Calculated properties

Q: What does PBEsol give for SnGeSi4 (I-4m2) (+3% biaxial strain in the (001) plane)?
A: The (001) out-of-plane strain is -2.544 %.

Task: estimate the PBEsol result for cubic ZnTe (No. 216) ((001) plane strained biaxially by +1%) (remark: doubtful).
Answer: (001) out-of-plane strain -1.172 %

Q: What does PBEsol give for Na2PtH4 (I4/mmm) (+2% biaxial strain in the (001) plane)?
A: The (001) out-of-plane strain is -1.052 %.

Q: What does PBEsol give for alpha-Pt2Si ((001) plane strained biaxially by +1.5%)?
A: The (001) out-of-plane strain is -1.784 %.

Q: What does PBEsol give for NaZnSb (P4/nmm) (-1% biaxial strain in the (001) plane) (remark: doubtful)?
A: The (001) out-of-plane strain is 0.738 %.

Task: estimate the PBEsol result for tetragonal ordered Ga0.5Al0.5Sb (No. 115) ((001) plane strained biaxially by +1.5%).
Answer: (001) out-of-plane strain -1.469 %

Q: What does PBEsol give for tetragonal InBN2 (No. 115) ((001) plane strained biaxially by -2%)?
A: The (001) out-of-plane strain is 1.416 %.

Q: What does PBEsol give for zinc-blende ZnS (F-43m) (-2% biaxial strain in the (001) plane) (remark: doubtful)?
A: The (001) out-of-plane strain is 2.415 %.

Q: What does PBEsol give for tetragonal Li2CN2 (No. 139) ((001) plane strained biaxially by -3%)?
A: The (001) out-of-plane strain is 1.841 %.

Task: estimate the PBEsol result for beta-Sn (No. 141) ((001) plane strained biaxially by +3%).
Answer: (001) out-of-plane strain -1.745 %

Task: estimate the PBEsol result for tetragonal Hf2Ge (No. 140) ((001) plane strained biaxially by +2.4%).
Answer: (001) out-of-plane strain -1.225 %

Task: estimate the PBEsol result for rutile ZnF2 (No. 136) ((001) plane strained biaxially by +3%).
Answer: (001) out-of-plane strain -2.556 %